First-principles data

* tetragonal lutetium zirconium nitride (LuZrN2) (No. 123): PET-OMat-S (machine-learned potential) G_Hill 149.7 GPa, polycrystalline Young's modulus (Hill) 361.9 GPa, C11 393.9 GPa, C12 133.2 GPa, C13 92.69 GPa, C33 438.7 GPa
* orthorhombic Mg4SSe3 (No. 25): MACE-MPA-0 (machine-learned potential) G_Hill 18.30 GPa, polycrystalline Young's modulus (Hill) 48.95 GPa, Poisson's ratio (Voigt–Reuss–Hill average) 0.338, polycrystalline longitudinal elastic wave velocity vl 5.070 km/s, transverse acoustic velocity vT in polycrystalline form 2.511 km/s, elastic-constant Debye temperature TD 282.6 K
* rhombohedral calcium nickel oxide (Ca4NiO6) (No. 167): PET-OMAD-S (machine-learned potential) G_Hill 68.06 GPa, polycrystalline Young's modulus (Hill) 171.2 GPa, C11 199.2 GPa, C12 73.72 GPa, C13 67.79 GPa, C33 246.5 GPa
* tetragonal lanthanum niobium oxide (LaNbO4) (No. 141): PBEsol G_Hill 34.99 GPa, polycrystalline Young's modulus (Hill) 95.43 GPa, C11 200.4 GPa, C12 50.79 GPa, C13 76.45 GPa
* rhombohedral cadmium mercury zinc sulfide (CdHg2Zn2S5) (No. 160): MACE-MPA-0+D3(BJ) (machine-learned potential) G_Hill 17.26 GPa, polycrystalline Young's modulus (Hill) 47.43 GPa, C11 82.98 GPa, C12 48.61 GPa, C13 47.43 GPa, C33 115.7 GPa
* hexagonal gadolinium fluoride (GdF3) (No. 176): PET-OMat-S+D3(BJ) (machine-learned potential) G_Hill 26.84 GPa, polycrystalline Young's modulus (Hill) 70.31 GPa, C11 75.81 GPa, C12 52.17 GPa, C13 39.82 GPa, C33 155.0 GPa
* tetragonal scandium manganese cadmium carbide (Sc2MnCdC) (No. 123): PET-OMat-S (machine-learned potential) (remark: not the ground state) G_Hill 70.91 GPa, polycrystalline Young's modulus (Hill) 173.3 GPa, C11 221.4 GPa, C12 14.57 GPa, C13 52.29 GPa, C33 266.0 GPa
* orthorhombic copper gallium aluminum selenide (Cu2GaAlSe4) (No. 40): PET-OMat-S (machine-learned potential) G_Hill 25.08 GPa, polycrystalline Young's modulus (Hill) 65.97 GPa, maximum phonon frequency at Γ (simulation cell) 390.2 cm-1, energy relative to the I-42m ordering 29.67 meV atom⁻¹, Poisson's ratio (Voigt–Reuss–Hill average) 0.315, polycrystalline longitudinal elastic wave velocity vl 4.322 km/s
* MgCu7S5Se3 (P3m1): SevenNet-0 (machine-learned potential) G_Hill 12.82 GPa, polycrystalline Young's modulus (Hill) 36.33 GPa, C11 90.42 GPa, C12 65.89 GPa, C13 59.47 GPa, C33 105.7 GPa
* hexagonal intermetallic MnAl5 (No. 189): SevenNet-0 (machine-learned potential) G_Hill 28.86 GPa, polycrystalline Young's modulus (Hill) 77.19 GPa, C11 117.7 GPa, C12 58.34 GPa, C13 61.03 GPa, C33 115.2 GPa
* MgCo2Pb (P4/mmm), on the lattice of MgCo2Sn: MACE-MPA-0 (machine-learned potential) G_Hill 67.18 GPa, polycrystalline Young's modulus (Hill) 177.1 GPa, C11 261.8 GPa, C12 74.88 GPa, C13 140.0 GPa, C33 229.6 GPa
* MgNbRh2 (Fm-3m): PET-OMat-S (machine-learned potential) G_Hill 23.93 GPa, polycrystalline Young's modulus (Hill) 68.67 GPa, C11 177.8 GPa, C12 173.6 GPa, C44 69.79 GPa, Poisson's ratio (Voigt–Reuss–Hill average) 0.435
* tetragonal magnesium scandium silicide (MgScSi6) (No. 123), on the lattice of MgScGa6: PET-OMat-S (machine-learned potential) G_Hill 6.52 GPa, polycrystalline Young's modulus (Hill) 18.64 GPa, C11 62.17 GPa, C12 37.98 GPa, C13 36.65 GPa, C33 54.50 GPa
* hexagonal intermetallic Ti3Ni2In3 (No. 189): SevenNet-0 (machine-learned potential) G_Hill 23.78 GPa, polycrystalline Young's modulus (Hill) 66.54 GPa, C11 151.4 GPa, C12 102.6 GPa, C13 95.90 GPa, C33 116.4 GPa
* monoclinic TeAsI (No. 12): PET-MAD-S 1.6+D3(BJ) (machine-learned potential) G_Hill 5.78 GPa, polycrystalline Young's modulus (Hill) 15.83 GPa, energy difference ΔE with respect to the P3m1 phase 0.23 meV atom⁻¹, Poisson's ratio (Voigt–Reuss–Hill average) 0.369
* tetragonal intermetallic TaPd4 (No. 87): MACE-MPA-0 (machine-learned potential) G_Hill 68.47 GPa, polycrystalline Young's modulus (Hill) 183.5 GPa, C11 254.7 GPa, C12 131.2 GPa, C13 176.0 GPa, C33 252.6 GPa